| formula | space group | experiment | theory | heat of formation [eV atom⁻¹] |
|---|---|---|---|---|
| monoclinic CuO | C2/c | formation enthalpy -157.3 kJ/mol (monoclinic) | r2SCAN+D3 | -0.7 |
| Nd4InSbS9 | P43212 | - | revPBE+D3 | -1.7 |
| Heusler Rh2MnSn | Fm-3m | - | vdW-DF-cx | -0.4 |
| ThCr2Si2-type LaPd2As2 | - | - | LDA | -0.9 |
| skutterudite CeFe4P12 | - | - | rev-vdW-DF2 | -0.7 |
| defect chalcopyrite CdGa2S4 | I-4 | - | vdW-DF2 | -0.7 |
| AuCu3-type LuPt3 | - | - | r2SCAN+D4 | -1.1 |
| γ-copper monobromide | F-43m | formation enthalpy -104.6 kJ/mol (sphalerite) | r²SCAN | -0.3 |